DFT results

optB86b-vdW gives ZrOsGe in P-62m, hexagonal a density of states within about 0.2 eV of the Fermi level of 0.456 states/eV per atom. vdW-DF-C09 predicts that As4S5 in P21, monoclinic (at the lattice parameters of P4S5) has a theoretical band gap of 1.55 eV. LDA+U predicts that Ruddlesden-Popper Sr2TiO4 has a highest zone-centre vibration of the computed cell of 847.0 cm⁻¹. DFT (PBEsol) predicts that Ta2V3Mo in R-3m, rhombohedral has a bulk modulus of 225 GPa. r2SCAN meta-GGA gives B7P2As3Sb2 in R3m, rhombohedral (+3.6% (11-20) biaxial strain) (remark: without LO-TO splitting) a top optical phonon of 707 cm-1. r2SCAN meta-GGA gives AlB2PAs2 in Imm2, orthorhombic (at a pressure of 5 GPa) a lowest optical phonon at the zone centre (negative if imaginary) of 153.1 cm⁻¹, a mean lattice thermal conductivity at 300 K of 119.9 W/(m K) and a mean lattice thermal conductivity at 300 K with a single isotope of each element of 121.1 W/(m K). BLYP gives Ta2CrRu in P4/mmm, tetragonal a density of states within about 0.2 eV of the Fermi level of 0.397 states/eV per atom and a mean Fermi velocity of 3.643 10⁵ m/s. HSE06 hybrid DFT predicts that Mg4RhPd2Au in R-3m, rhombohedral (+1% [0001] uniaxial strain) has a volume of 16.0 Å³/atom. vdW-DF predicts that PoSe2 in C2/m, monoclinic has an energy of formation of -0.07 eV/atom. PET-OMAD-S+D3(BJ) (machine-learned potential) gives LuInN2 in I41/amd, tetragonal an elastic constant C44 of 150.0 GPa, a Poisson's ratio (Hill average) of 0.234, a longitudinal speed of sound in a polycrystal of 5.748 km/s, a transverse speed of sound in a polycrystal of 3.387 km/s and an elastic Debye temperature of 482.8 K. r2SCAN meta-GGA predicts that PbTi2O5 in Pmmn, orthorhombic has a lowest optical phonon at the zone centre (negative if imaginary) of 33.25 cm⁻¹, a mean electronic relative permittivity of 4.836 and a long-wavelength refractive index (mean over directions) of 2.199. DFT-LDA gives CaMgGe in F-43m, cubic a mean electron mass of 0.36 m_e. AM05 predicts that RbBrF2 in P63/mmc, hexagonal (+2% equibiaxial strain in (0001), other strain components zero) (remark: without LO-TO splitting) has a top optical phonon of 503 cm-1. HSE06 hybrid DFT predicts that SnGe7C4 in P3m1, trigonal has a theoretical band gap of 0.00 eV. AFQMC gives RbAuC2 in P4/mmm a cohesive energy of 4.697 eV/atom. TM gives MgGeSb2 in I-42d an energy of formation of -0.02 eV/atom.